Computed values

- TiSnTaSe6 (P3m1): optB88-vdW density of states within about 0.2 eV of the Fermi level 0.348 states/eV per atom
- monoclinic CaSrBa2Se3S (C2/m, monoclinic), C2/m configuration, 50% heteroatomic pairs: optB88-vdW (remark: doubtful: it includes the strain energy of another functional's geometry) energy of formation -2.2 eV per atom
- trigonal BiLa3Se2 (P-3m1, trigonal): PET-OMat-S (machine-learned potential) elastic constant C44 46.24 GPa, Poisson's ratio (Hill average) 0.292, longitudinal speed of sound in a polycrystal 3.743 km/s, transverse speed of sound in a polycrystal 2.028 km/s, elastic Debye temperature 214.2 K
- tetragonal Ir2YSi2 (P4/nmm, tetragonal), under uniaxial strain of +2.4% in the [001] direction: revTPSS density of states within about 0.2 eV of the Fermi level 0.539 states/eV per atom